DFT results

DFT-LDA run on Er3MgHg4 in Im-3m (remark: 4f moments left out) finished: net moment = 0.0 μB per atom
DFT (r2SCAN) run on Co2 La6 Mg1 in Immm, no. 71 finished: net moment = 0.0 μB per atom
r2SCAN+rVV10 run on Al2 As2 Se2 Si1 in P-42m, no. 111 finished: net moment = 0.0 μB per atom
DFT (r2SCAN) run on Mg1 O6 W2 in P42/mnm, no. 136 finished: net moment = 0.0 μB per atom
DFT (r2SCAN) run on Cu3 Mg1 in Pm-3m, no. 221 finished: net moment = 0.0 μB per atom
DFT (r2SCAN) run on C4 Ti2 V1 W1 in I-4m2, no. 119 (remark: the magnetic order is undecided) finished: net moment = 0.0 μB per atom
DFT (r2SCAN) run on metaboric acid (HBO2) in C2, no. 5 finished: net moment = 0.0 μB per atom
hybrid DFT (HSE06) run on O5 Sb1 Ta1 in Cc, no. 9 finished: net moment = 0.0 μB per atom
DFT (r2SCAN) run on CsIn2SbAs in I4mm finished: net moment = 0.0 μB per atom
DFT (r2SCAN) run on Re4Co3Ru in P-6m2 finished: net moment = 0.0 μB per atom
DFT (r2SCAN) run on kesterite-type Ag2ZnGeS4 finished: net moment = 0.0 μB per atom
DFT (r2SCAN) run on YScTe2 in Pmma finished: net moment = 0.0 μB per atom
r2SCAN+U run on Cr1 Ge2 Li1 O6 in R-3, no. 148 finished: net moment = 0.0 μB per atom
DFT (r2SCAN) run on Be4Sn2O7 in P63mc finished: net moment = 0.0 μB per atom
r2SCANh run on Hf1 O4 Pb2 in P42/mbc, no. 135 finished: net moment = 0.0 μB per atom
hybrid DFT (HSE06) run on Zn5BeSe4Br4 in P222 finished: net moment = 0.0 μB per atom
DFT (r2SCAN) run on RbY2BiAl2Ti2O12 in Cm finished: net moment = 0.0 μB per atom
r2SCAN+rVV10 run on Rb4ZnP2 in R-3m finished: net moment = 0.0 μB per atom
r2SCAN+rVV10 run on As4 S4 Si1 in I-4, no. 82 finished: net moment = 0.0 μB per atom
hybrid DFT (HSE06) run on Cs2 Hg1 P2 Zn1 in C2/m, no. 12 finished: net moment = 0.0 μB per atom
r2SCAN+rVV10 run on As2 Te5 in Fdd2, no. 43 finished: net moment = 0.0 μB per atom
DFT (r2SCAN) run on Co1 Fe1 Ge2 in P21, no. 4 finished: net moment = 0.0 μB per atom
HSE06+D3 run on altaite (lead monotelluride) finished: net moment = 0.0 μB per atom
r2SCAN+rVV10 run on Nb1 O4 Sn1 in Cm, no. 8 finished: net moment = 0.0 μB per atom
r2SCAN+rVV10 run on As1 Na3 Te3 in P213, no. 198 finished: net moment = 0.0 μB per atom
hybrid DFT (HSE06) run on Ag2ZnSnO4 in P2/c finished: net moment = 0.0 μB per atom
DFT (r2SCAN) run on O21 Sr9 W4 in R-3c, no. 167 finished: net moment = 0.0 μB per atom
hybrid DFT (HSE06) run on Ba1 N1 Nb1 O2 in P4mm, no. 99 finished: net moment = 0.0 μB per atom
DFT (r2SCAN) run on Al6 Ba7 O18 Sr2 in Pnnm, no. 58 finished: net moment = 0.0 μB per atom
DFT (r2SCAN) run on Cr1 F1 K1 O4 Zn1 in C2/c, no. 15 finished: net moment = 0.0 μB per atom
r2SCAN+rVV10 run on Ag1 Ba1 Bi1 Se3 in P21/m, no. 11 finished: net moment = 0.0 μB per atom
DFT (r2SCAN) run on 413 MAX phase AlTi4N3 finished: net moment = 0.0 μB per atom